Simulation summary

r²SCAN with a full core hole run on InGaZnO4 in the amorphous state, O atom (neighbours Ga at 1.85 Å (which has 4 O), Zn at 2.10 Å (4 O), Zn at 2.14 Å (5 O), In at 2.22 Å (4 O); 2.32 Å from the defect) at an O vacancy (charge 0; the missing O was bonded to 2 In, 1 Ga and 1 Zn; nearest metals In at 2.0 Å, In at 2.1 Å, Ga at 2.4 Å, Zn at 2.4 Å and In at 3.2 Å), 1 eV line broadening, absolute energy scale set by the measured peak of ZnO (remark: such values missed their lab check; a learned potential made the glass) finished: onset of the O K-edge absorption (where the cross-section reaches 0.25 Mb) = 531.91 eV, centroid of the O K-edge absorption (over 528 to 548 eV) = 538.33 eV, peak energy of the O K-edge absorption (1st of 4 peaks) = 534.8 eV, peak energy of the O K-edge absorption (2nd of 4 peaks) = 538.7 eV, peak energy of the O K-edge absorption (3rd of 4 peaks) = 542.8 eV, peak energy of the O K-edge absorption (4th of 4 peaks) = 545.7 eV